Simulation summary

TASK gives extra N atom at an interstitial site near the SiO2/Si3N4 interface (depth of 5.9 Å in amorphous Si3N4 from interface 1, 3 Si neighbor(s) in charge state +1, 3 Si neighbor(s) in charge state -1) (remark: one site in one model; the glass itself may hold the carrier; the defect moves or rebonds away from this site; the same calculation in HSE06 missed its lab check) an ε(+1/0) − E_VBM, a-Si3N4 of 0.03 eV.